First-principles data

Q: What does r2SCAN+rVV10 give for SnZn$_4$O$_5$ (R$\bar{3}$m, #166)?
A: The mean atomic volume is 11.8 Å3/atom.

Q: What does r2SCAN give for LuNbGe (Pnma)?
A: The mean atomic volume is 20.0 Å3/atom.

Q: What does r2SCAN+rVV10 give for InAg$_2$SbO$_6$ (P$\bar{1}$, #2)?
A: The mean atomic volume is 12.9 Å3/atom.

Task: estimate the r2SCAN+rVV10 result for Ag5S3 (P21/m).
Answer: mean atomic volume 19.4 Å3/atom

Task: estimate the r2SCAN result for Nb$_2$RuO$_5$ (C2/m, #12).
Answer: mean atomic volume 14.0 Å3/atom

Task: estimate the r2SCAN result for TaAl$_2$O$_5$ (P3, #143).
Answer: mean atomic volume 9.8 Å3/atom

Q: What does r2SCAN give for Mn2HgCd (I4/mmm)?
A: The mean atomic volume is 18.0 Å3/atom.

Q: What does r2SCAN give for WZn$_3$PrN$_5$ (P2$_1$, #4)?
A: The mean atomic volume is 13.6 Å3/atom.